First-principles data

* ordered Zr0.5Ti0.5SSe [P-3m1], neutral titanium vacancy (VTi), 24-atom cell, from the pure elements: PBE+D3(BJ) defect formation energy 7.2 eV
* CuIn5O8 [F-43m], neutral indium vacancy (VIn) (6-fold site), 28-atom cell: r2SCAN+rVV10 (remark: doubtful) density of states within about 0.4 eV of the Fermi level 0.363 states/eV per atom
* GaAs [I-4m2], silicon at the gallium position (SiGa), under -2% of biaxial strain in the (001) plane, 3.7% Si: PBE computed gap between filled and empty levels 0.000 eV
* Sn2GeSi [P3m1], P substituting for Si (next to 1 Ge and 3 Sn), 1 in 8: LDA substitution energy 0.0 eV
* (110)-oriented rocksalt BaO surface, 9.9 Å film: rigid-ion Morse (force field) surface energy 1.0 J/m²
* Y3Sc4N7 [C2/m]: PBE (remark: doubtful: it includes the strain energy of another functional's geometry) energy of formation -1.8 eV per atom
* (10-10)-oriented ZrTi2N3 surface [P-3m1], 10.6 Å film: r²SCAN surface energy 2.7 J/m²
* MgSnO3 [R32]: PBE mean electron mass 0.25 electron masses
* ordered Ba1.5Sr0.5ZrSnO6 [I4mm]: r²SCAN mean electron mass 0.33 electron masses
* cubic RbZnF3, cadmium at the zinc position (CdZn), 1 in 8: PBE computed widest gap near the Fermi level 3.643 eV, computed gap between filled and empty levels 3.643 eV
* 2H-SnS2 [P-3m1], sheet, 2 layers: PBE+D2 electron affinity 5.2 eV [lab value: SnS2 (P-3m1): electron affinity = 4.2 eV]
* FePdSi4 [R-3m]: SevenNet-l3i5 (machine-learned potential) bulk modulus 138 GPa
* α-Ga2O3 [R-3c], (0001) surface, 4.5 Å film: PBEsol surface energy 1.2 J/m²
* alpha-SnO, 2D sheet, 1 layer: PBE+D3(BJ) ionization potential 5.4 eV [lab value: SnO (P4/nmm): ionisation energy = 4.65 eV (film, p-type, measured in air, photoelectron spectroscopy in air)]
* ordered In0.5Al1.5O3 [R3]: PBE elastic constant C33 341.2 GPa, elastic constant C44 94.42 GPa, Poisson's ratio (Hill average) 0.271, longitudinal speed of sound in a polycrystal 8.320 km/s, transverse speed of sound in a polycrystal 4.667 km/s, elastic Debye temperature 724.2 K
* Al3GaO6 [R3], neutral Ga-on-Al antisite (site 2 of 3), 40-atom cell, from the pure elements: LDA (remark: doubtful: it includes the strain energy of another functional's geometry) defect formation energy 3.2 eV
* Bi3SbS6, neutral sulfur vacancy (VS) (site 3 of 6) in a sheet, 30-atom cell: PBE0@PBE (remark: doubtful) electron affinity 3.7 eV
* ordered Ta0.5Nb0.5C [P-6m2], neutral carbon vacancy (VC) (next to 2 Nb and 3 Ta), 32-atom cell: LDA mean outward shift of the defect site's first shell of neighbours 0.002 Å, largest shift of a host atom 0.098 Å
* Na3PaF8 [I4/mmm], O substituting for F, 6.25% O: PBEsol net spin moment of the cell 1 μB, largest spin moment on one atom 0.755 μB
* ordered Cd0.5Zn0.5Te0.5Se0.5 [R3m]: Stillinger-Weber (force field) (remark: doubtful: the cell and its end members may not have kept one structure) energy of mixing from CdZnTe2 and CdZnSe2 in the R3m structure 66.49 meV/atom
* ordered WS1.5Se0.5 [Cm], 2D sheet, 2 layers: PBE+D3(BJ) cleavage energy 0.6 J/m²
* Co2CuAl [C2/c]: EAM (force field) shear modulus (Hill average) 35.68 GPa, Young's modulus (Hill average) 94.24 GPa, Poisson's ratio (Hill average) 0.321, longitudinal speed of sound in a polycrystal 4.424 km/s, transverse speed of sound in a polycrystal 2.272 km/s, elastic Debye temperature 326.3 K
* (111)-oriented Mg3Tm surface [Pm-3m], 5.4 Å film: PBEsol mean distance to the nearest neighbour 3.209 Å, distance between the film's outermost nuclei 2.740 Å, shortest distance between two atoms 3.206 Å
* (110)-oriented ordered WGe0.5Si1.5 surface [P4mm], 6.9 Å film: rev-vdW-DF2 (remark: doubtful: it includes the strain energy of another functional's geometry) surface energy 2.4 J/m²